Computed values

SiC, N migration by the vacancy mechanism, 4H, on C's site, paired with a vacancy of C, charge -1 by RPA+ on HSE06's orbitals (remark: this method missed its lab check) -> diffusion barrier in the (0 0 1) plane 3.86 eV
MgCdSe₂ (P-4m2), Se-on-Cd antisite by r2SCAN+rVV10 with HSE06 band edges -> zero-phonon line (ZPL) for electron capture at q = +1 1.76 eV, relaxation energy E_rel (electron capture, initial charge +1) 0.64 eV, mean phonon energy E_ph for capture of an electron by the +1 charge state 22 meV, Huang–Rhys factor (lower bound) for electron capture in the +1 charge state 28.6, classical nonradiative multiphonon (NMP) barrier for electron capture in charge state +1 0.49 eV, E_em (radiative e⁻ capture, initial charge +1) 1.12 eV
Pb₂NbO₂(SeO₃)₂Cl (P2₁), Pb-site Bi, Wyck. 2a, frac. coords. 0.31 0.45 0.52, most defect-favoring growth limit by r2SCAN with HSE06 band edges (remark: further charges may be stable) -> defect formation energy with E_F halfway between the VBM and CBM 0.03 eV
(100) MgMo₂O₅ surface (Cmcm), terminated by a half layer of MgMo₂O₅, with MgMo₂O₅ beneath by r2SCAN+U -> atom-projected moment m of the Mo atoms closest to the surface 0.98 μB
Ba₄Zr₃O₁₀ (I4/mmm), O-site N, Wyckoff position 4c at (0, 0.5, 0) by r2SCAN with HSE06 band edges (remark: further charges may be stable) -> unpaired electron number in the q = +3 state 2, unpaired electron number in the q = +2 state 1, unpaired electron number in the q = 0 state 1, unpaired electron number in the q = -1 state 0.00
Ba3Mn2IrO9 (R-3m), (10-14) surface, ending in Mn2O2 over 2 O and, on the other side, ending in 2 O over Ba by r2SCAN -> mean surface energy γ 0.99 J m-2, isotropic part of the mean tensile surface stress 0.2 N/m
TlVO(SO₄)₂ (P2₁2₁2₁), vanadium-site Ti by r2SCAN with HSE06 band edges (remark: further charges may be stable) -> zero-phonon line (ZPL) for electron capture at q = 0 1.55 eV, relaxation energy E_rel (electron capture, initial charge 0) 1.05 eV, mean phonon energy E_ph for capture of an electron by the 0 charge state 46 meV, classical nonradiative multiphonon (NMP) barrier for electron capture in charge state 0 0.06 eV
CdInSbTe (R3m), In vacancy by r2SCAN+rVV10 with HSE06 band edges -> unpaired electron number in the q = +1 state 0.00, unpaired electron number in the q = -1 state 0.00, unpaired electron number in the q = -2 state 1, unpaired electron number in the q = -3 state 0.00
(110) Ag₂RuO₂F₄ surface (C2/m), F-terminated, with Ag beneath by r2SCAN+rVV10 -> surface energy 0.32 J m-2
BaCoGa (P2₁/m) by r2SCAN+rVV10 -> volume per atom 29.2 Å^3/atom
sulvanite-type copper tantalum telluride, Ta-site Fe by DD-RSH-CAM -> (0/-1) level relative to the valence band maximum 0.38 eV, (0/-1) level's depth below the conduction band minimum 1.47 eV, (-1/-2) level relative to the valence band maximum 0.97 eV, (-1/-2) level's depth below the conduction band minimum 0.89 eV
Ag2MnTeO6 (R3), (0001) surface, ending in Ag over 3 O and Te and, on the other side, ending in Ag over 3 O and Mn by r2SCAN+U -> mean surface energy γ 0.47 J m-2, isotropic part of the mean tensile surface stress -1.1 N/m